formula & symmetry & system & method & calculated band gap [eV] \\
\hline
monoclinic PtAu$_{2}$CoSi$_{4}$ & Pm, #6 & at the lattice parameters of PtPd$_{2}$CoSi$_{4}$ & MS2 & 0.00 \\